compound	space group	system	functional	result
Al$_{2}$TaC$_{2}$	Immm	under 4.5 GPa	WC	near-Fermi-level density of states (DOS, window half-width ≈ 0.2 eV) 0.408 states/eV per atom
PdCo$_{2}$Sn$_{4}$	R$\bar{3}$m	-	r²SCAN	near-Fermi-level density of states (DOS, window half-width ≈ 0.2 eV) 0.568 states/eV per atom
Nb$_{3}$Ni$_{2}$	P6$_{3}$/mmc	[11$\bar{2}$0], [0001] shear strain component = +2.25%	r²SCAN	near-Fermi-level density of states (DOS, window half-width ≈ 0.2 eV) 1.111 states/eV per atom; energy difference ΔE with respect to the unstrained lattice 1.919 meV/atom; τ 1.629 GPa
Nb$_{5}$Pt$_{2}$	I4/mmm	-	HSE	near-Fermi-level density of states (DOS, window half-width ≈ 0.2 eV) 0.717 states/eV per atom
UNi$_{4}$Zn	F$\bar{4}$3m	(001) plane strained biaxially by +2.4%, remaining dimensions unchanged	GGA-PBEsol	near-Fermi-level density of states (DOS, window half-width ≈ 0.2 eV) 1.079 states/eV per atom; energy difference ΔE with respect to the unstrained lattice 17.73 meV/atom; average in-plane normal stress (+ tensile, − compressive) 8.923 GPa
Rh3AgCu2Al2	Pmmm	+0.8% uniaxial strain along [010]	r²SCAN	near-Fermi-level density of states (DOS, window half-width ≈ 0.2 eV) 0.353 states/eV per atom; energy difference ΔE with respect to the unstrained lattice 0.623 meV/atom; applied uniaxial stress (σ > 0 for tension) 1.831 GPa
Co$_{7}$Ag	Fm$\bar{3}$m	-	BEEF-vdW	near-Fermi-level density of states (DOS, window half-width ≈ 0.2 eV) 1.296 states/eV per atom; degree of spin polarisation around E$_{F}$ -80.91 %; highest spin moment of any atom 1.754 μB
PdPtSi$_{2}$	Pmc2$_{1}$	-	vdW-DF-C09	near-Fermi-level density of states (DOS, window half-width ≈ 0.2 eV) 0.245 states/eV per atom
BaMg$_{2}$Cd$_{3}$	P4/mmm	fixed BaMg$_{2}$Au$_{3}$ cell	r2SCAN+rVV10	near-Fermi-level density of states (DOS, window half-width ≈ 0.2 eV) 0.378 states/eV per atom
HfCoNiSi$_{3}$	R3m	under biaxial strain of +1% in the (0001) plane	GGA-PBEsol	near-Fermi-level density of states (DOS, window half-width ≈ 0.2 eV) 0.365 states/eV per atom; energy difference ΔE with respect to the unstrained lattice 2.235 meV/atom; average in-plane normal stress (+ tensile, − compressive) 2.596 GPa
VGe2	I4/mmm	-	HSE	near-Fermi-level density of states (DOS, window half-width ≈ 0.2 eV) 0.324 states/eV per atom; average Fermi velocity 6.547 10⁵ m/s
MoRu$_{3}$Si$_{2}$	P4/mmm	-	PBEsol+SOC	near-Fermi-level density of states (DOS, window half-width ≈ 0.2 eV) 0.435 states/eV per atom
NpAsS	P4/nmm	+1.5% biaxial strain in the (001) plane	r²SCAN	near-Fermi-level density of states (DOS, window half-width ≈ 0.2 eV) 0.557 states/eV per atom; degree of spin polarisation around E$_{F}$ 72.89 %; highest spin moment of any atom 3.577 μB; energy difference ΔE with respect to the unstrained lattice 6.373 meV/atom; average in-plane normal stress (+ tensile, − compressive) 3.015 GPa
SbGa$_{3}$N$_{2}$As$_{2}$	Cm	under 3 GPa	GGA-PBEsol	near-Fermi-level density of states (DOS, window half-width ≈ 0.2 eV) 0.207 states/eV per atom
Hf5Au3	P4/mmm	-	GGA-PBEsol	near-Fermi-level density of states (DOS, window half-width ≈ 0.2 eV) 0.711 states/eV per atom
Ga$_{4}$NAs$_{2}$P	R3m	under 7.5 GPa	HSE	near-Fermi-level density of states (DOS, window half-width ≈ 0.2 eV) 0.030 states/eV per atom